Computed values

1. RbTlCuAuI₄ [C2, no. 5]: SevenNet-0 (machine-learned potential) (remark: doubtful: the cell and its end members may not have kept one structure) energy of mixing from RbTlAu2I4 and RbTlCu2I4 in the I222 structure -2.650 meV/atom